Computed values

A sheet of LuScS2Br2 (space group Pmm2) (1 layer) was studied in MS-B86bl, where its CBM effective mass equals 1.03 m₀. A zinc-on-cobalt substitution (Zn_Co) in Rb₂AgCoCl₆ (space group No. 225) (1/4 substitution) was studied in r²SCAN+rVV10, where its computed gap between the highest occupied and lowest unoccupied levels equals 0.000 eV.